* Mg3MnTe4 (space group P-43m, cubic), temperature: 300, grain: 50: Boltzmann equation in r2SCAN (remark: without scattering by spins) average κL at 300 K (BTE, r2SCAN) 12.49 W m⁻¹ K⁻¹, worst-direction phonon thermal conductivity kph at 300 K (Boltzmann transport, r2SCAN) 12.49 W m⁻¹ K⁻¹, κL anisotropy (max/min) at 300 K from the r²SCAN phonon BTE 1.00, average lattice thermal conductivity at 300 K for a grain size of 50 nm (r2SCAN) 3.7 W m⁻¹ K⁻¹
* Y3CoO6 (space group R-3, rhombohedral), temperature: 300: Boltzmann equation in r2SCAN average κL at 300 K (BTE, r2SCAN) 11.63 W m⁻¹ K⁻¹, lattice thermal conductivity along the least conductive direction at 300 K (r2SCAN) 9.26 W m⁻¹ K⁻¹, κph anisotropy (most conductive over least conductive direction) at T = 300 K in r2SCAN 1.38, mean relative phonon linewidth at 300 K (r2SCAN) 1.2 %, fraction of the phonon thermal conductivity carried by interband tunneling at 300 K (r2SCAN BTE) 3.29 %
* Cu4TiTe4 (space group P-43m, cubic), temperature: 300: Boltzmann equation in r2SCAN+rVV10 average κL at 300 K (BTE, r2SCAN) 5.24 W m⁻¹ K⁻¹, worst-direction phonon thermal conductivity kph at 300 K (Boltzmann transport, r2SCAN) 5.24 W m⁻¹ K⁻¹, κL anisotropy (max/min) at 300 K from the r²SCAN phonon BTE 1.00, mean relative phonon linewidth at 300 K (dispersion-corrected r2SCAN) 1.5 %, fraction of the phonon thermal conductivity carried by interband tunneling at 300 K (r2SCAN BTE) 1.81 %
* AgMg2InSe4 (space group Pmn21, orthorhombic), temperature: 300: Boltzmann equation in r2SCAN average κL at 300 K (BTE, r2SCAN) 1.78 W m⁻¹ K⁻¹, worst-direction phonon thermal conductivity kph at 300 K (Boltzmann transport, r2SCAN) 1.68 W m⁻¹ K⁻¹, κL anisotropy (max/min) at 300 K from the r²SCAN phonon BTE 1.11, mean relative phonon linewidth at 300 K (r2SCAN) 2.0 %, fraction of the phonon thermal conductivity carried by interband tunneling at 300 K (r2SCAN BTE) 5.72 %